Computed values

At the PBEsol level, the (11-20) surface of LaTlSSe [R3m] (8.6 Å film) shows an ionization potential of 4.4 eV.